La2Rh3Si5 in Ibam / DFT-r2SCAN / % change in a per 1% change in cell volume 0.29 / percent change in lattice parameter b per 1% change in volume 0.28 / percent change in lattice parameter c per 1% change in volume 0.43
beta-Bi₂Ti₄O₁₁ / DFT-r2SCAN / % change in a per 1% change in cell volume 0.45 / percent change in lattice parameter b per 1% change in volume 0.11 / percent change in lattice parameter c per 1% change in volume 0.46
LiNbWO₆ in P4̄2₁m, #113 / DFT-r2SCAN / % change in a per 1% change in cell volume 0.22 / percent change in lattice parameter c per 1% change in volume 0.56
RuPSe in P2₁/c, #14 / DFT-r2SCAN / % change in a per 1% change in cell volume 0.35 / percent change in lattice parameter b per 1% change in volume 0.29 / percent change in lattice parameter c per 1% change in volume 0.32
FeTi₄S₈ in C2/m, #12 / DFT-r2SCAN / % change in a per 1% change in cell volume 0.50 / percent change in lattice parameter b per 1% change in volume 0.25 / percent change in lattice parameter c per 1% change in volume 0.37
Mo₅Ge₃C in P6₃/mcm, #193 / DFT-r2SCAN / % change in a per 1% change in cell volume 0.31 / percent change in lattice parameter c per 1% change in volume 0.38
Sr₂CrSbO₆ in C2/m, #12 / r2SCAN+U / % change in a per 1% change in cell volume 0.33 / percent change in lattice parameter b per 1% change in volume 0.35 / percent change in lattice parameter c per 1% change in volume 0.30
ZrNi₄P₂ in P4₂/mnm, #136 / DFT-r2SCAN / % change in a per 1% change in cell volume 0.37 / percent change in lattice parameter c per 1% change in volume 0.27
CaN₂ in I4/mmm, #139 / DFT-r2SCAN / % change in a per 1% change in cell volume 0.41 / percent change in lattice parameter c per 1% change in volume 0.18
Ni₅O₈ in C2/m, #12 / r2SCAN+U / % change in a per 1% change in cell volume 0.61 / percent change in lattice parameter b per 1% change in volume 0.20 / percent change in lattice parameter c per 1% change in volume 0.26
tetragonal BaMoO₄ / DFT-r2SCAN / % change in a per 1% change in cell volume 0.29 / percent change in lattice parameter c per 1% change in volume 0.43
Sc₅SiS₄ in I4/m, #87 / DFT-r2SCAN / % change in a per 1% change in cell volume 0.34 / percent change in lattice parameter c per 1% change in volume 0.32
Cs₂Te₂ in Pbam, #55 / r2SCAN+rVV10 / % change in a per 1% change in cell volume 0.41 / percent change in lattice parameter b per 1% change in volume 0.32 / percent change in lattice parameter c per 1% change in volume 0.27
Pr₃Si₂O₈Cl in C2/c, #15 / DFT-r2SCAN / % change in a per 1% change in cell volume 0.46 / percent change in lattice parameter b per 1% change in volume 0.31 / percent change in lattice parameter c per 1% change in volume 0.19
TiSn₂O₄ in P4₂/mbc, #135 / DFT-r2SCAN / % change in a per 1% change in cell volume 0.38 / percent change in lattice parameter c per 1% change in volume 0.24
KF·2H₂O in Pmc2₁, #26 / r2SCAN+rVV10 / % change in a per 1% change in cell volume 0.33 / percent change in lattice parameter b per 1% change in volume 0.32 / percent change in lattice parameter c per 1% change in volume 0.35